With GGA-PBEsol, we obtain for Fe3V2Si in P63/mmc, hexagonal a lattice parameter along the a axis of 4.629 Å and a c lattice constant of 7.433 Å.
With GGA-PBEsol, we obtain for the TiWNb2C4(11-20) surface in R3m, rhombohedral (film 6.2 angstroms in thickness) a workfunction of 4.1 eV.
With r²SCAN, we obtain for a sheet of ScBiTe3 (remark: doubtful) an ionization potential (IP) of 6.2 eV.
Calculations on the BiScCa2O6(010) surface in P21/c, monoclinic (film 11.5 angstroms in thickness) with r²SCAN yield an electron affinity (EA) of 4.7 eV.